Calculations on a Zn atom (bonded to 4 O; 3.76 Å from the defect) at an O vacancy (charge 0; the missing O was bonded to 4 Zn; nearest metals Zn at 1.5 Å, Zn at 1.5 Å, Zn at 1.8 Å, Ga at 2.9 Å and Zn at 3.0 Å) in amorphous gallium-zinc oxide (1:2 Ga:Zn) with LAK on r²SCAN geometries (remark: such values missed their lab check; a learned potential made the glass) yield a quadrupole coupling C_Q of ⁶⁷Zn of -9.0 MHz.
With HSE06-D3//r²SCAN+rVV10, we obtain for TiCl4 adsorbed on hydroxylated wurtzite ZnO(10-10), with 3.0 terminal OH, 3.0 bridging OH and 3.0 H2O per nm² (non-dissociative adsorption, θ = 0.75 nm⁻²) (remark: not checked against measurements; partly dissociated, with a bond stretched by over 18%; a bond of the surface opens) an adsorption energy (negative if bound) of -2.15 eV.
With transition-state theory on HSE06-D3(BJ)//r²SCAN+rVV10 with a ωB97M-V cluster correction, we obtain for the reaction Ge2H6(g) → GeH3* + GeH3* (dissociative adsorption; GeH3 goes to the Si atom and GeH3 to the Ge atom) at two bonded surface atoms (bare Si and bare Ge) on otherwise H-terminated Si(110) (A = 1.25 nm² per surface cell) (remark: r2SCAN+rVV10 missed its lab check on barriers) a log10 of the rate of crossing the barrier in s⁻¹ (from the gas at 1 Torr, per free site, 400 °C) of 0.1, a log10 of the rate of crossing the barrier in s⁻¹ (from the gas at 1 Torr, per free site, 600 °C) of 0.5, a log10 of the rate of crossing the barrier in s⁻¹ (from the gas at 1 Torr, per free site, 800 °C) of 0.8, a log10 of the rate of crossing the barrier in s⁻¹ (from the gas at 1 Torr, per free site, 1000 °C) of 1.0, a log10 of the rate constant of crossing the barrier in s⁻¹ (from the adsorbed state, 400 °C) of 7.4 and a log10 of the rate constant of crossing the barrier in s⁻¹ (from the adsorbed state, 600 °C) of 8.5.
With transition-state theory on rev-vdW-DF2//r²SCAN+rVV10, we obtain for HfCl4 adsorbed on a full inhibitor layer of pentanenitrile (bound by BuCN → C5H8N* + ½ H2; 2.7 per nm²) on clean W(110) (1.48 nm² periodic slab, gas held at 10 Pa) (remark: not checked against measurements; it binds more strongly between the inhibitors; rates may be too high at low temperature; with estimated vibrations) a log10 of the equilibrium fractional coverage by the intact molecule, ignoring reactions (250 °C) of -9.2.
With transition-state theory with Eckart tunneling on ωB97M-V//ωB97X-D3(BJ), we obtain for the gas-phase oxidative addition PtCl2(CO)2 + HCl → PtHCl3(CO)2 (remark: this method missed its lab check on rates; may be far slower at low pressure) a log10 of the rate constant in cm³ molecule⁻¹ s⁻¹ (100 °C, high-pressure limit) of -41.3, a log10 of the rate constant in cm³ molecule⁻¹ s⁻¹ (200 °C, high-pressure limit) of -35.4, a log10 of the rate constant in cm³ molecule⁻¹ s⁻¹ (300 °C, high-pressure limit) of -31.5 and a log10 of the rate constant in cm³ molecule⁻¹ s⁻¹ (400 °C, high-pressure limit) of -28.7.
Calculations on Ni(CH2CHCH2)2(a) → Ni(CH2CHCH2)(CH2CHCH)(a) + H(a) on the Si-terminated (111) face of NiSi2 with rev-vdW-DF2 (remark: this method puts whole depositions too far uphill) yield a reaction energy (each species adsorbed separately) of 0.16 eV.
Calculations on Cu3Pt9B5 (P-62m) (r2SCAN-relaxed structure) with LAK yield a mean Fermi velocity of 5.04 ×10⁵ m/s.
Calculations on dissociative electron capture by gaseous ReO3H to give ReO3⁻ and atomic hydrogen with r²SCAN-D4//ωB97X-D3(BJ) (remark: not checked against measurements) yield a thermochemical threshold energy at 0 K of 0.22 eV.
Calculations on an α-In2Se3-type monolayer of In2Se3 (at +2% biaxial strain, uniform polarization reversal at fixed lattice, starting with the fourfold metal below and sixfold above, s is the path length over all atoms) with r²SCAN+rVV10 (remark: not checked against measurements) yield a height of the middle anion above the metals' mean at s = 2.01 Å of 0.13 Å, a height of the middle anion above the metals' mean at s = 2.3 Å of 0.06 Å and a height of the middle anion above the metals' mean at s = 2.55 Å of 0.00 Å.
Calculations on one NO molecule in SiO2 with an amorphous structure (static geometry at the minimum-energy site of one simulation cell, centre 3.02 Å from the closest atom of the guest-free glass, closest contact N···O = 2.86 Å) with r²SCAN+rVV10 (remark: a learned potential made the glass; the search can miss sites where the gas takes an electron or reacts) yield a harmonic wavenumber of the guest with the glass held still (highest mode) of 1970 cm-1, a harmonic wavenumber of the guest with the glass held still (2nd highest mode) of 160 cm-1, a harmonic wavenumber of the guest with the glass held still (3rd highest mode) of 110 cm-1, a harmonic wavenumber of the guest with the glass held still (4th highest mode) of 90 cm-1, a harmonic wavenumber of the guest with the glass held still (5th highest mode) of 60 cm-1 and a harmonic wavenumber of the guest with the glass held still (6th highest mode) of 50 cm-1.
Calculations on the gas-phase dissociation Si(NMe2)(OMe) → Si(NMe2) + OCH3 with r²SCAN-D4//ωB97X-D3(BJ) (remark: not checked against measurements) yield a bond dissociation energy at 0 K of 4.30 eV.
Calculations on an O atom (neighbours Zn at 1.91 Å (which has 4 O), Zn at 1.95 Å (4 O), Zn at 1.96 Å (5 O), Zn at 2.34 Å (5 O)) in amorphous In-Ga-Zn-O (In:Ga:Zn = 5:1:6) (defect-free, melt-quenched sample 1, broadened by 1 eV, energy scale aligned to the experimental peak of ZnO) with r²SCAN with half a core hole (remark: such values missed their lab check; a learned potential made the glass) yield an onset of the O K-edge absorption (where the cross-section reaches 0.25 Mb) of 531.61 eV, a centroid of the O K-edge absorption (over 528 to 548 eV) of 538.82 eV, a peak energy of the O K-edge absorption (1st of 2 peaks) of 534.6 eV and a peak energy of the O K-edge absorption (2nd of 2 peaks) of 545.5 eV.
Calculations on an O vacancy in amorphous In-Ga-Zn oxide (In:Ga:Zn = 3:1:1) (mean over sites, Fermi level at the conduction band minimum, against ½O2) with DFT (r2SCAN) (remark: a learned potential made the glass; not checked against measurements) yield a formation energy (charge +2) of 2.54 eV.
With ωB97X-D3(BJ), we obtain for the transition state for the gas-phase reaction of SiCl3(CH2CH2CH3) with Si(OH)(OSiH3)3 to give Si(OSiH3)3(OSiCl2(CH2CH2CH3)) and HCl (singlet path; second reactant: a molecular model of a lone silanol; surface modeled: silica) a Si-Cl distance (breaking bond) of 2.54 Å, a Si-Cl Mayer bond order (breaking bond) of 0.55, a H-O distance (breaking bond) of 1.05 Å, a H-O Mayer bond order (breaking bond) of 0.63, a Si-O distance (forming bond) of 1.75 Å and a Si-O Mayer bond order (forming bond) of 0.87.
With ωB97M-V//PBE0-D3(BJ), we obtain for the gas-phase reaction Y(Me-amd)3 → Y(Me-amd)2 + Me-amd (Me-amd: N,N'-dimethylacetamidinato) (remark: not checked against measurements) a bond dissociation enthalpy at 298 K of 483.8 kJ/mol, a Gibbs energy of reaction at 298 K and 1 bar of 427 kJ/mol, a Gibbs energy of reaction at 500 K and 1 bar of 386 kJ/mol and a Gibbs energy of reaction at 700 K and 1 bar of 345 kJ/mol.
Calculations on C2H4 on clean monoclinic ZrO2(-111) (non-dissociative adsorption, θ = 0.75 nm⁻²) with RPBE-D3//r²SCAN+rVV10 yield an adsorption energy (negative if bound) of -0.51 eV.
With scalar-relativistic LDA, we obtain for a neutral Na atom interacting with a neutral Rh atom in vacuum (lowest state identified, atoms colliding head-on, vs. initial relative kinetic energy) (remark: not checked against measurements) a distance of closest approach (at 1 eV) of 1.786 Å, a distance of closest approach (at 3 eV) of 1.643 Å, a distance of closest approach (at 10 eV) of 1.416 Å, a distance of closest approach (at 30 eV) of 1.198 Å, a distance of closest approach (at 100 eV) of 0.947 Å and a distance of closest approach (at 300 eV) of 0.711 Å.
With transition-state theory on HSE06-D3(BJ)//r²SCAN+rVV10, we obtain for the reaction Si-H* + ZrCl4 → Si-ZrCl3* + HCl (ligand exchange on a hydrogen-ended surface) on Si(111) slab whose topmost Si atoms each carry one H (in-plane supercell area of 1.15 nm²) (remark: not checked against measurements) a log10 of the rate constant of crossing the barrier in s⁻¹ (from the adsorbed state, 300 °C) of -3.8 and a log10 of the rate constant of crossing the barrier in s⁻¹ (from the adsorbed state, 400 °C) of -1.4.
Calculations on the third transition state in the aqueous cleavage of the Mo-O bond of MoO2(OH)-OMoO2OH (a cluster model of MoO3) by acetic acid (3 further explicit waters, etchant at 1 mol/L, a path on which the metal first binds the new group; at this point: H transfer) with B3LYP-D4/C-PCM yield a Mo-O distance (bond to the leaving group) of 2.264 Å and a magnitude of the imaginary frequency of 689 cm-1.
Calculations on a C atom (bonded to 2 F and C, and to Cu of the surface; one of 2 alike) of intact adsorbed C2F4 on clean Cu(111) (coverage 1.14 × 10¹⁴ cm⁻²) with RPBE ΔSCF on r²SCAN+rVV10 geometries (remark: not checked against measurements) yield a core-level C 1s binding-energy shift (relative to C bonded to 2 F and C in gaseous C2F4, after adding the adsorbate-free surface's work function) of -4.64 eV.
With rev-vdW-DF2//r²SCAN+rVV10, we obtain for the reaction MoCl5 → MoCl4* + Cl* at a full inhibitor layer of ethanethiol (bound by EtSH → C2H5S* + ½ H2; 5.9 per nm²), less one molecule per cell, on clean Mo(110) (A = 1.54 nm² per cell) (remark: not checked against measurements; the inhibitors move aside, over an unknown barrier) a reaction energy (from the separated reactants to the adsorbed products) of -3.47 eV.
Calculations on an O atom (neighbours Zn at 1.92 Å (which has 3 O), Zn at 1.95 Å (4 O), Zn at 2.01 Å (4 O), Zn at 2.20 Å (4 O)) in amorphous gallium-zinc oxide (1:5 Ga:Zn) (defect-free quenched configuration #2) with DFT (r2SCAN) (remark: not checked against measurements; a learned potential made the glass) yield an initial-state O 1s binding-energy shift (relative to its element's mean in the defect-free film) of 0.47 eV.
With DD-PBE0 on r²SCAN geometries, we obtain for interstitially incorporated Ba in amorphous Si3N4 (charge state 0, ground-state site in each structural model, averaged over models) (remark: not checked against measurements; a learned potential made the glass; the guest binds to a flaw of the glass in some cells) a solution energy (against a free Ba atom) of -3.61 eV.
With RPBE on r²SCAN+rVV10 geometries, we obtain for one indium atom on an unsupported 1T-phase ZrS2 monolayer with one sulfur vacancy on the upper side (remark: the same calculation in r2SCAN+rVV10 missed its lab check; the saddle is unconfirmed) an energy relative to the free atom (at the transition state for passing through) of 1.73 eV and an energy relative to an adatom on the pristine sheet (at the transition state for passing through) of 3.73 eV.